Calculated properties

NaTlS2O6 (space group R3m); r²SCAN; E_f -1.49 eV/atom